Computed values

r²SCAN gives ordered Al0.75Ga0.25Te (Pm-3m) (remark: doubtful) an energy of mixing from GaTe and AlTe in the Fm-3m structure of -7.512 meV/atom.